Simulation summary

With r2SCAN meta-GGA, we obtain for the (11-20) surface of VMoC in P3m1 (7.4 Å film) an electron work function of 3.88 eV. Calculations on Zr3PtPd2Zn3 in P-62m with PET-OMat-S (machine-learned potential) yield a wavenumber of the lowest-lying optical phonon at the Brillouin zone centre (negative if imaginary) of 83.32 cm^-1. With N12, we obtain for the neutral point defect Va_Sr (next to 4 S and 2 Se) in ordered SrS0.2Se0.8 in I4/mmm (30-atom cell, from the pure elements) (remark: doubtful: it includes the strain energy of another functional's geometry) a ΔE_f of 6.63 eV. With N12, we obtain for Sn substituting for Al in AuAl in P-6m2 (1 in 12) a density of electronic states g(E) within roughly 0.4 eV on either side of the Fermi level of 0.279 states/eV per atom. Calculations on the point defect Mn_Co (site 3 of 3) in Co5CuAl6 in Cmmm (10% Mn) with BLYP yield a density of electronic states g(E) within roughly 0.4 eV on either side of the Fermi level of 0.548 states/eV per atom and a maximum local spin moment of 0.009 μ_B. With HSE06 hybrid DFT, we obtain for In substituting for Cd (site 2 of 2) in MgCd2Hg4Te7 in P1 (1 in 4) (remark: doubtful: it includes the strain energy of another functional's geometry) a ΔE_sub of 0.99 eV. Calculations on the (100) surface of Hf2MoPtSi2 in Pmn21 (11.1 Å film) with r2SCAN+rVV10 yield a density of electronic states g(E) within roughly 0.2 eV on either side of the Fermi level of 0.548 states/eV per atom. With DFT (PBEsol), we obtain for NaLiZnSe2 in C2/m a volume of 21.8 Å^3/atom.